cubic Ba$_2$CaSeO$_6$ (Fm-3m, cubic) was studied in r2SCAN meta-GGA, where its volume equals 14 Å³ per atom. LiNbO3-type MgSnO$_3$ was studied in DFT (PBEsol), where its volume equals 11 Å³ per atom. rhombohedral Ba$_3$La$_3$YO$_9$ (R3, rhombohedral) was studied in r2SCAN+D3(BJ), where its direction-averaged optical dielectric constant equals 3.941, its directionally averaged long-wavelength refractive index equals 1.985 and its birefringence (n$_e$ − n$_o$) equals 0.002. orthorhombic RbAgH$_2$Cl$_4$ (I222, orthorhombic) was studied in mTASK, where its electron effective mass m* equals 0.74 m_0. monoclinic PdSeO$_4$ (C2/c, monoclinic) (under uniaxial strain of +1.2% in the [100] direction) was studied in DFT (PBEsol) (remark: without LO-TO splitting), where its highest-frequency Γ mode without LO–TO splitting equals 802 cm^-1. half-Heusler TaIrGe (in the unit cell of TaIrSi) was studied in HSE06 hybrid DFT, where its computed lowest direct band-gap energy E$_{dir}$ equals 2.500 eV. Within HSEsol, monoclinic SrPd$_2$Sn$_2$ (C2/m, monoclinic) is found to have a computed energy band gap of 0.0 eV. Within HSE06 hybrid DFT, β-ZrSi (remark: doubtful: it includes the strain energy of another functional's geometry) is found to have a ΔH$_f$ of -1.0 eV/atom. As measured, ZrSi (B27, Pnma) has a formation enthalpy of -35.3 kcal/mol (298 K).